First-principles data

compound  space group  case  theory  remark  result
SnSiC2  R3m  Al substituting for Si, 1 in 7  DFT-PBE  -  cell parameter a 3.351 Å; cell parameter along the c axis 16.61 Å; average distance from the dopant site to its 4 nearest neighbors 2.085 Å; relative variation of the volume per atom 0.801 %
zirconium mononitride(10$\bar{1}$0) surface  P6$_3$/mmc  11.0 Å film  DFT-r2SCAN  doubtful: it includes the strain energy of another functional's geometry  surface energy γ 2.22 J/m²